Simulation summary

1. reaction MoBr4(g) + Si3H8(g) → MoSi2(s) + SiBr4(g) + 4 H2(g): r2SCAN+rVV10//rev-vdW-DF2 (remark: this method missed its lab check, putting depositions too far uphill) electronic energy of reaction -3.94 eV, ΔG_rxn (200 °C, each gas at 1 bar) -5.15 eV, ΔG_rxn (300 °C, each gas at 1 bar) -5.37 eV, ΔG_rxn (400 °C, each gas at 1 bar) -5.59 eV
2. otherwise clean silicon (001)-(2×1) surface whose top atomic layer is germanium, reaction SiHCl* → SiCl* + H* (decomposition of an adsorbed fragment; the group's H moves to a surface Ge atom that is bonded to its site) bridging neighbouring atoms of two dimers in one row (Ge and Ge), 2.36 nm² cell: transition-state theory on HSE06-D3(BJ)//r2SCAN+rVV10 (remark: r2SCAN+rVV10 missed its lab check on barriers; the reference surface relaxed to a lower form) log₁₀ of the first-order rate constant for barrier crossing at 400 °C, in s⁻¹ 6.0, log₁₀ of the first-order rate constant for barrier crossing at 600 °C, in s⁻¹ 7.7, log₁₀ of the first-order rate constant for barrier crossing at 800 °C, in s⁻¹ 8.8, log₁₀ of the first-order rate constant for barrier crossing at 1000 °C, in s⁻¹ 9.6